Computed values

When GaGeNb4 (P4/mcc, No. 124) is calculated with HSE, the average DOS within approximately ±0.4 eV of the Fermi level is 0.541 states/eV per atom.
When a neutral Te vacancy (3-fold site) in GeBiTe3 (P-1) (30-atom cell) is calculated with HSE, the average DOS within approximately ±0.4 eV of the Fermi level is 0.417 states/eV per atom.
When Fe substituting for Pt in NbPtSi (Pnma) (1 in 8) is calculated with HSE, the average DOS within approximately ±0.4 eV of the Fermi level is 0.372 states/eV per atom.
We ran LDA on Au-site Ga in Ag3AuSc2 (P4mm, No. 99) (1 of 4 replaced) and found that its average DOS within approximately ±0.4 eV of the Fermi level is 0.364 states/eV per atom.